## CrCaO4 in I4_1/amd, #141, neutral O-site vacancy, calculated in a cell of 36 atoms
r2SCAN+rVV10 results
total magnetization of the cell: 2 Bohr magnetons
maximum local spin moment: 1.297 Bohr magnetons

## CoIrGeSi in P2_1, #4, (001) face, 9.6 Å thick
r2SCAN results
remark: doubtful: it includes the strain energy of another functional's geometry
surface energy σ: 1.46 J m-2

## GeC in R-3m, #166, (11-20) face, 4.9 Å thick
HSEsol results
vacuum work function: 4.70 eV

## PbSnSTe in R3m
PET-OMAD-S (machine-learned potential) results
lowest optical phonon frequency at Γ (imaginary shown as negative): 42.93 cm^-1

## AlB2-type ScB2, (11-20) face, 4.7 Å thick
LDA results
electronic density of states near the Fermi level (within about 0.2 eV): 0.685 states/eV per atom

## monoclinic HfO2, (001) face, 13.1 Å thick
LDA results
remark: doubtful: it includes the strain energy of another functional's geometry
surface energy σ: 2.00 J m-2

## WNbTe4 in Pmn2_1, #31
PBE+D3(BJ) results
V/N: 24.7 Å3/atom

## ZnCdS2 in P3m1, #156, (11-20) face, 7.9 Å thick
HSE03 results
calculated minimum direct energy gap: 3.091 eV

## Zn3CdS3Te in Cm, #8
PET-OMat-S (machine-learned potential) results
V/N: 23.9 Å3/atom

## Ga2InN3 in Cmc2_1, #36, (100) face, 10.0 Å thick
PET-OMat-S (machine-learned potential) results
surface energy σ: 1.52 J m-2

## Rb2KScH6 in Fm-3m
PET-MAD-S 1.6 (machine-learned potential) results
bulk modulus: 21 GPa

## Ru2P in Fm-3m, #225
vdW-DF results
electronic density of states near the Fermi level (within about 0.2 eV): 1.284 states/eV per atom
mean carrier speed at the Fermi energy: 4.725 10⁵ m/s

## CuCo in P2/m, #10, (001) face, 14.2 Å thick
PBEsol results
surface energy σ: 1.97 J m-2

## NbSSe in P-3m1, sheet, 1 layer
LDA results
remark: doubtful
vacuum work function: 6.05 eV

## δ-WN in P-6m2, neutral C interstitial, 36-atom cell, W-rich
PBE results
formation energy E_f: 2.60 eV

## zinc-blende SiGe in F-43m, #216, (110) face, H-terminated 5.9 Å slab
PBEsol results
film thickness t between the outermost non-hydrogen atom centers: 3.864 Å
shortest distance between non-H atoms: 2.383 Å

## TaGa2Al in I-4m2, (100) surface, 7.6 Å film
PBE results
calculated energy band gap: 0.00 eV

## PtTiSi in Pnma, #62, neutral Ti on the Pt site, vs. pure elements, 24 atoms/cell
MACE-MPA-0+D3(BJ) (machine-learned potential) results
formation energy E_f: 1.13 eV

## Al2S3 in Cc, #9, N atom occupying a S lattice site (site 3 of 3), 1 in every 18 substituted
r2SCAN results
total magnetization of the cell: 1 Bohr magnetons
maximum local spin moment: 0.565 Bohr magnetons

## Ga5As4Sb in R3m, #160
PET-MAD-S 1.6+D3(BJ) (machine-learned potential) results
remark: without LO-TO splitting
maximum zone-center phonon frequency (no LO-TO splitting): 277 cm^-1

## face-centered cubic Ni, (110) face, 7.3 Å thick
PBEsol results
surface energy σ: 2.69 J m-2
experiment: Ni (Fm-3m): mean surface energy 1.81 J/m² (solid at melting point)

## Ti4GaAlC2 in P-6m2, N substituting for C, 1 in 8
PBEsol results
lattice constant a: 3.035 Å
lattice parameter c: 13.43 Å
mean dopant–neighbour distance over the 6 closest atoms: 2.074 Å
change in average atomic volume: -0.665 %

## In3AlAs4 in P-43m, #215, Ti atom occupying an In lattice site, 1 in every 12 substituted
PBE results
total magnetization of the cell: 0.926 Bohr magnetons
maximum local spin moment: 0.964 Bohr magnetons

## β-cristobalite SiO2 in I-42d, #122, (110) face, 7.1 Å thick
r2SCAN results
average nearest-neighbor distance ⟨d_NN⟩: 1.573 Å
film thickness (nucleus to nucleus): 6.123 Å
shortest interatomic distance: 1.514 Å